## restructured amorphous InGaZnO₄ bearing OH groups, of which 1.7 per nm² have been replaced with bromine, reaction OH(surface) + HBr(g) → Br(surface) + H2O(g), surface unit cell of 1.16 nm²
RPA@PBEsol//r2SCAN+rVV10 results
remark: not checked against measurements; one patch of a glass that a learned potential made
mean energy of reaction for building up this coverage from zero: -0.91 eV